DFT results

SG4 run on BaSr5O6 (barium strontium oxide) [C2/m] (remark: doubtful) finished: hole effective mass (harmonic mean over directions) = 1.125 m_0